Calculated properties

TASK gives ordered AlAs₀.₇₅Sb₀.₂₅ (space group Pmm2) a calculated direct band gap of 1.826 eV. r²SCAN+rVV10 predicts that Cd4S3Se (space group Cm) has a calculated direct band gap of 1.303 eV. r²SCANh predicts that RbNaZn₂P₂ (space group P3̄m1) has a calculated direct band gap of 1.834 eV. HSE06 predicts that AgSnGaF₆ (space group P3) ((0001) in-plane biaxial strain of +1.5%) has a calculated direct band gap of 5.205 eV.